Computed values

Within r2SCAN+rVV10, the etch step *TiF3 + *F → TiF4(g) (the Ti is an adatom, and takes F from the terrace) on Ti(0001) bearing 3.4 terrace F per nm² (1.19 nm² supercell) (remark: r2SCAN+rVV10's magnetism here may be an artefact) is found to have a titanium-fluorine distance in the transition-state geometry, for the bond that forms of 2.82 Å, a Ti–F separation at the saddle point (shortest of 3 bonds broken in the reaction) of 2.08 Å, a Ti–F separation at the saddle point (longest of 3 bonds broken in the reaction) of 4.16 Å and a lower-bound estimate of the imaginary harmonic frequency at the transition state of 141 cm⁻¹.